Within DFT-r2SCAN, Sc2Mn2Zn15 (R-3m) is found to have a Bader volume averaged over Sc sites of 13.0 Å3, a Bader volume averaged over Mn sites of 14.2 Å3 and a Bader volume averaged over Zn sites of 15.4 Å3.